Calculated properties

MACE-MPA-0+D3(BJ) (machine-learned potential) predicts that InAlTe2S (No. 8) has an atomic volume of 28.3 Å^3/atom.